{"formula": "BaNb7O9", "sg": "P4/mmm", "case": "Cd substituting for Nb (site 1 of 3), 1 in 14", "xc": "optB86b-vdW", "remark": "doubtful", "density of states within about 0.4 eV of the Fermi energy [states/eV per atom]": 0.258}
{"formula": "A15 PtV3", "sg": "Pm-3n", "case": "Al dopant on a Pt site (Al_Pt), 12.5% Al", "xc": "r²SCAN", "density of states within about 0.4 eV of the Fermi energy [states/eV per atom]": 1.029}
{"formula": "Pd4Rh", "sg": "R-3m", "case": "(10-11)-oriented surface, 9.4 Å film", "xc": "HSE", "remark": "doubtful: it includes the strain energy of another functional's geometry", "surface energy γ [J/m^2]": 1.63}
{"formula": "Au4Cu4In", "sg": "I4/m", "case": "(100) surface, 16.1 Å film", "xc": "HISS", "calculated band-gap energy [eV]": 0.00}
{"formula": "Ir2FeTi3", "sg": "P4/mmm", "case": "(110)-oriented surface, 10.3 Å film", "xc": "PET-OMat-S (machine-learned potential)", "surface energy γ [J/m^2]": 2.16}
{"formula": "Ga2HgPo4", "sg": "I-42m", "case": "(101)-oriented surface, 11.0 Å film", "xc": "HISS+SOC", "ionization energy [eV]": 4.67}
{"formula": "MgIrPtZn", "sg": "F-43m", "case": "neutral Mg-on-Ir antisite, 32-atom cell, from the pure elements", "xc": "r²SCAN", "energy of formation [eV]": -0.29}
{"formula": "Ta5Ru6Pt", "sg": "Immm", "case": "(001) surface, 19.0 Å film", "xc": "optPBE-vdW", "density of states within about 0.2 eV of the Fermi energy [states/eV per atom]": 0.633}
{"formula": "GaAl3P3As", "sg": "Pm", "xc": "r²SCAN", "a [Å]": 6.757, "unit-cell edge length b [Å]": 3.903, "cell length c [Å]": 6.758}
{"formula": "As2O3", "case": "Ge dopant on an As site (Ge_As) (site 2 of 2) in a sheet, 1 in 8", "xc": "HLE17", "total magnetic moment per cell [μ_B]": 1, "maximum site-projected spin moment [μ_B]": 0.360}
{"formula": "WMoS3Se", "sg": "P-3m1", "case": "I substituting for Se, 1 in 6", "xc": "HSE06+D3(BJ)", "calculated energy of the lowest unoccupied state relative to the highest occupied state [eV]": 0.000}
{"formula": "In2Zn4Zr3", "sg": "C2/m", "case": "(010)-oriented surface, 6.6 Å film", "xc": "r²SCAN", "surface energy γ [J/m^2]": 1.58}
{"formula": "Zn2Ag2CaBa", "sg": "P-3m1", "xc": "SevenNet-l3i5 (machine-learned potential)", "volume [Å^3/atom]": 26.2}
{"formula": "Mo2RuNi", "sg": "I4/mmm", "case": "(100) surface, 3.8 Å film", "xc": "HISS", "remark": "doubtful: it includes the strain energy of another functional's geometry", "surface energy γ [J/m^2]": 3.03}
{"formula": "BaCaZnSe3", "sg": "Cmcm", "case": "Na substituting for Ca, 1 in 6", "xc": "r2SCAN+D3(BJ)-ATM", "ΔE_sub [eV]": 3.42}
{"formula": "TlHgYMg", "sg": "F-43m", "xc": "GGA-PBEsol", "vL (polycrystal) [km/s]": 3.137, "polycrystalline transverse sound velocity [km/s]": 1.526, "Debye temperature from elastic constants [K]": 178.8}
{"formula": "CuLaO3", "sg": "P21/c", "xc": "GGA-PBEsol", "mh* (harmonic average over directions) [m0]": 2.619, "G_Hill [GPa]": 31.08, "E_VRH [GPa]": 81.42, "Poisson's ratio from the Hill-averaged bulk and shear moduli": 0.310, "vL (polycrystal) [km/s]": 4.468}
{"formula": "Pt4Pd4SiGe3", "sg": "I4mm", "xc": "GGA-PBEsol", "bulk modulus [GPa]": 189}
{"formula": "CoNiCu3Al5", "sg": "P4mm", "case": "(110) surface, 4.1 Å film", "xc": "r2SCAN+rVV10", "workfunction [eV]": 4.80}
{"formula": "ZnSnTe2", "sg": "P63mc", "case": "sheet, 1 layer", "xc": "TM", "calculated band-gap energy [eV]": 1.01}
{"formula": "Al10NiMo", "sg": "R-3", "case": "Fe dopant on a Ni site (Fe_Ni), 1 in 4", "xc": "r²SCAN", "ΔE_sub [eV]": 0.16}
{"formula": "BiCaO2I", "sg": "Cmcm", "xc": "GGA-PBEsol", "G_Hill [GPa]": 21.83, "E_VRH [GPa]": 56.45, "Poisson's ratio from the Hill-averaged bulk and shear moduli": 0.293, "vL (polycrystal) [km/s]": 3.398, "polycrystalline transverse sound velocity [km/s]": 1.840}
{"formula": "PdSr3Ba2", "sg": "Immm", "case": "(100)-oriented surface, 4.4 Å film", "xc": "r2SCAN+SOC", "calculated band-gap energy [eV]": 0.00}
{"formula": "AuZr3", "sg": "P4/mmm", "case": "Li dopant on an Au site (Li_Au), 1 in 8", "xc": "WC", "density of states within about 0.4 eV of the Fermi energy [states/eV per atom]": 0.879}
{"formula": "YAlSi", "sg": "P-62m", "case": "(10-10) surface, 12.1 Å film", "xc": "HSE", "workfunction [eV]": 3.04}
{"formula": "InPd3Hf2", "sg": "P-3m1", "case": "(10-10)-oriented surface, 12.0 Å film", "xc": "BEEF-vdW", "workfunction [eV]": 4.35}
{"formula": "NiPdCo", "sg": "C2/m", "case": "(100)-oriented surface, 10.6 Å film", "xc": "r2SCAN+rVV10", "remark": "doubtful: it includes the strain energy of another functional's geometry", "surface energy γ [J/m^2]": 2.25}
{"formula": "Sc3BPb", "sg": "R-3m", "case": "Al dopant on a Pb site (Al_Pb), 1 in 7", "xc": "PET-OMat-S (machine-learned potential)", "ΔE_sub [eV]": 0.91}
{"formula": "Al2Ca3Si2", "sg": "C2/m", "case": "Zn dopant on an Al site (Zn_Al), 1 in 10", "xc": "HSE", "ΔE_sub [eV]": 0.01}
{"formula": "MnMoV2", "sg": "F-43m", "xc": "SevenNet-0 (machine-learned potential)", "elastic constant C11 [GPa]": 257.2, "elastic constant C12 [GPa]": 180.3, "elastic constant C44 [GPa]": -2.73}
{"formula": "Sn2NiPd9", "sg": "P4/mmm", "case": "Pb dopant on a Sn site (Pb_Sn), 1 in 4", "xc": "rev-vdW-DF2", "remark": "doubtful", "maximum site-projected spin moment [μ_B]": 0.099}
{"formula": "RhZnSb", "sg": "F-43m", "case": "(110) surface, 8.6 Å film", "xc": "r²SCAN", "workfunction [eV]": 4.64}